Within transition-state theory on HSE06-D3(BJ)//r²SCAN+rVV10, the reaction [C2H5O]* + MoO2Cl2 → Cl* + [C2H5O]MoO2Cl at a full inhibitor layer of ethanol (bound by EtOH + OH* → C2H5O* + H2O; 5.4 per nm²), less one molecule per cell, on amorphous Al2O3 with 7.2 OH per 100 Å² of surface (1.11 nm² surface unit cell, gas-phase pressure of 10 Pa) (remark: not checked against measurements; one patch of a glass that a learned potential made; the slab has a lower form; with estimated vibrations) is found to have a log10 of the net rate per site in s⁻¹ at 250 °C, ignoring competing reactions of 3.8, a log10 of the net rate per site in s⁻¹ at 400 °C, ignoring competing reactions of 2.8 and a log10 of the net rate per site in s⁻¹ at 550 °C, ignoring competing reactions of 2.1.
The reaction [C5H7O2]* + Ru(PhEt)(Et-chd) → [C5H7O2]Ru(PhEt)* + Et-chd (Ru(PhEt)(Et-chd) = (1-ethyl-1,4-cyclohexadiene)(ethylbenzene)ruthenium) at a full inhibitor layer of acetylacetone (enol) (bound by Hacac → C5H7O2* + ½ H2; 2.5 per nm²) on bare ruthenium(0001) (1.57 nm² surface unit cell, gas-phase pressure of 10 Pa) was studied in transition-state theory on r²SCAN+rVV10 (remark: not checked against measurements; from a constrained structure, not a true saddle; the constraint may raise the top; the true top may be higher; with estimated vibrations), where its log10 of the net rate per site in s⁻¹ at 150 °C, ignoring competing reactions equals -19.6, its log10 of the net rate per site in s⁻¹ at 250 °C, ignoring competing reactions equals -15.9 and its log10 of the net rate per site in s⁻¹ at 350 °C, ignoring competing reactions equals -13.4.
The reaction [C6H4N3]* + HfCp(NMe2)3 → NMe2* + [C6H4N3]Hf(C5H5)(NMe2)2 (HfCp(NMe2)3 = (cyclopentadienyl)tris(dimethylamido)hafnium) at a full inhibitor layer of benzotriazole (bound by benzotriazole + OH* → C6H4N3* + H2O; 2.1 per nm²) on amorphous SiO2 with 4.1 OH per 100 Å² of surface (1.45 nm² surface unit cell, gas-phase pressure of 10 Pa) was studied in transition-state theory on ωB97M-V//r²SCAN+rVV10 (remark: not checked against measurements; an unconfirmed saddle; one patch of a glass that a learned potential made; the separated products may be too high; the slab has a lower form; with estimated vibrations), where its log10 of the net rate per site in s⁻¹ at 150 °C, ignoring competing reactions equals -5.8, its log10 of the net rate per site in s⁻¹ at 250 °C, ignoring competing reactions equals -5.7 and its log10 of the net rate per site in s⁻¹ at 350 °C, ignoring competing reactions equals -5.6.
The reaction [CH3S]* + Ru(tmm)(CO)3 → [CH3S]Ru(tmm)(CO)2* + CO (Ru(tmm)(CO)3 = tricarbonyl(trimethylenemethane)ruthenium) at a full inhibitor layer of methanethiol (bound by MeSH → CH3S* + ½ H2; 6.2 per nm²) on clean TiN (100) facet (1.78 nm² surface unit cell, gas-phase pressure of 10 Pa) was studied in transition-state theory on rev-vdW-DF2//r²SCAN+rVV10 (remark: not checked against measurements; an unconfirmed saddle; its electronic state is in doubt; with estimated vibrations), where its log10 of the net rate per site in s⁻¹ at 150 °C, ignoring competing reactions equals -21.1, its log10 of the net rate per site in s⁻¹ at 250 °C, ignoring competing reactions equals -17.5 and its log10 of the net rate per site in s⁻¹ at 350 °C, ignoring competing reactions equals -15.1.
The reaction O-[C4H12NSi]* + HfCl4 → O-HfCl3* + [C4H12NSi]Cl* at a full inhibitor layer of bis(dimethylamino)dimethylsilane (bound by SiMe2(NMe2)2 + H* → SiC4H12N* + C2H7N; 2.3 per nm²), less one molecule per cell, on m-ZrO2(-111) hydroxylated with 4.5 bridging OH nm⁻² (1.33 nm² surface unit cell, gas-phase pressure of 10 Pa) was studied in transition-state theory on optB88-vdW//r²SCAN+rVV10 (remark: not checked against measurements; the product can fall back, so it assumes a further step that takes 1 s; with estimated vibrations), where its log10 of the net rate per site in s⁻¹ at 150 °C, ignoring competing reactions equals -16.8, its log10 of the net rate per site in s⁻¹ at 250 °C, ignoring competing reactions equals -12.9 and its log10 of the net rate per site in s⁻¹ at 350 °C, ignoring competing reactions equals -10.8.
Within transition-state theory on ωB97M-V//r²SCAN+rVV10, the reaction C4H10O3P* + H* → BuPO3H2 at a full inhibitor layer of butylphosphonic acid (bound by BuPO3H2 + OH* → PC4H10O3* + H2O; 3.3 per nm²) on amorphous HfO2 with 6.7 OH per 100 Å² of surface (A = 1.19 nm² per cell) (remark: r2SCAN+rVV10 missed its lab check on layers' densities and losses; an unconfirmed saddle; one patch of a glass that a learned potential made; other bonds change too; the loss may only thin the layer; with estimated vibrations) is found to have a log10 of the net rate per site in s⁻¹ at 150 °C, ignoring competing reactions of -27.8, a log10 of the net rate per site in s⁻¹ at 250 °C, ignoring competing reactions of -18.4, a log10 of the net rate per site in s⁻¹ at 350 °C, ignoring competing reactions of -12.1 and a log10 of the net rate per site in s⁻¹ at 450 °C, ignoring competing reactions of -7.5.
Within transition-state theory on optB88-vdW//r²SCAN+rVV10, the reaction MoCl5 → MoCl4* + Cl* at a full inhibitor layer of trimethoxy(propyl)silane (bound by Si(nPr)(OMe)3 → SiC5H13O2* + CH2O* + ½ H2; 2.0 per nm²), less one molecule per cell, on bare tungsten(110) (1.48 nm² surface unit cell, gas-phase pressure of 10 Pa) (remark: not checked against measurements; from a constrained structure, not a true saddle; its electronic state is in doubt; other bonds change too; the product can fall back, so it assumes a further step that takes 1 s; the reference layer relaxed to a lower form; with estimated vibrations) is found to have a log10 of the net rate per site in s⁻¹ at 250 °C, ignoring competing reactions of -0.3, a log10 of the net rate per site in s⁻¹ at 400 °C, ignoring competing reactions of 0.0 and a log10 of the net rate per site in s⁻¹ at 550 °C, ignoring competing reactions of 0.2.
The reaction [C4H9O3P]H* + MoO2Cl2 → [C4H9O3P]MoO2Cl* + HCl at a full inhibitor layer of butylphosphonic acid (bound by BuPO3H2 + OH* → PC4H10O3* + H2O; 3.4 per nm²) on amorphous TiO2 with 4.1 OH per 100 Å² of surface (1.46 nm² surface unit cell, gas-phase pressure of 10 Pa) was studied in transition-state theory on rev-vdW-DF2//r²SCAN+rVV10 (remark: not checked against measurements; a chelated product may be lower; from a constrained structure, not a true saddle; one patch of a glass that a learned potential made; the products lie above the transition state; the separated products may be too high; with estimated vibrations), where its log10 of the net rate per site in s⁻¹ at 250 °C, ignoring competing reactions equals -2.0, its log10 of the net rate per site in s⁻¹ at 400 °C, ignoring competing reactions equals -1.1 and its log10 of the net rate per site in s⁻¹ at 550 °C, ignoring competing reactions equals -0.6.